{"formula": "InAl₄PAs₄", "sg": "Cm", "xc": "DFT (PBEsol)", "E_f [eV atom⁻¹]": -0.40}
{"formula": "AlClIBr", "sg": "P1", "xc": "r²SCAN+D4", "remark": "doubtful: it includes the strain energy of another functional's geometry", "E_f [eV atom⁻¹]": -1.38}